{"formula": "Nb2C", "sg": "P-3m1", "case": "at 6 GPa", "xc": "GGA-PBEsol", "change in volume [%]": -2.415}
{"formula": "K2NiF4-type distrontium titanate", "case": "8 GPa", "xc": "GGA-PBEsol", "change in volume [%]": -4.984}
{"formula": "δ-Al3Ni2", "sg": "P-3m1", "case": "at 2 GPa", "xc": "GGA-PBEsol", "change in volume [%]": -1.351}
{"formula": "yttrium gallium nitride YGaN₂", "sg": "P4̄m2, tetragonal", "case": "5 GPa", "xc": "r²SCAN", "change in volume [%]": -3.304}
{"formula": "γ-molybdenum monocarbide", "sg": "P6̄m2, hexagonal", "case": "10 GPa", "xc": "GGA-PBEsol", "change in volume [%]": -2.521}
{"formula": "LaAgSb2", "sg": "P4/nmm", "case": "at 8 GPa", "xc": "GGA-PBEsol", "change in volume [%]": -8.934}
{"formula": "wurtzite zinc monoselenide", "case": "2 GPa", "xc": "GGA-PBEsol", "change in volume [%]": -2.813}
{"formula": "rubidium lanthanum oxide RbLaO₂", "sg": "R3̄m, rhombohedral", "case": "7.5 GPa", "xc": "GGA-PBEsol", "change in volume [%]": -8.366}